First-principles data

We ran DFT (r2SCAN) on MgY2Zn2Cd2 (C2/m) and found that its E_f is -0.3 eV/atom.
When Zr2In (P63/mmc) is calculated with DFT (r2SCAN), the E_f is -0.4 eV/atom.
We ran DFT (r2SCAN) on Sc5CoNi4 (P4/mmm) (remark: doubtful: it includes the strain energy of another functional's geometry) and found that its E_f is -0.4 eV/atom.
When ordered Hf0.5Ti0.5NbO4 (Imm2) is calculated with DFT (r2SCAN), the E_f is -3.1 eV/atom.